| Compound | Space group | Theory | Remark | Energy of mixing ΔE_mix (reference states: SrCa₅Se₆ and SrCd₅Se₆, both in space group C2/m) [meV per atom] |
|---|---|---|---|---|
| CdCa₄SrSe₆ | C2/m, #12 | DFT (r2SCAN) | doubtful: the cell and its end members may not have kept one structure | 15.24 |